Computed values

Task: estimate the DFT (r2SCAN) result for W(Mg) Σ3 (111)/[1-10] symmetric tilt grain boundary, bcc W host with Mg at the boundary (solute on the W site 2.9 Å away from the interface plane, boundary area of 0.70 nm² per solute atom) (remark: this method missed its lab check).
Answer: solute segregation energy, referenced to a substitutional site in bulk W (negative values favour segregation) 0.21 eV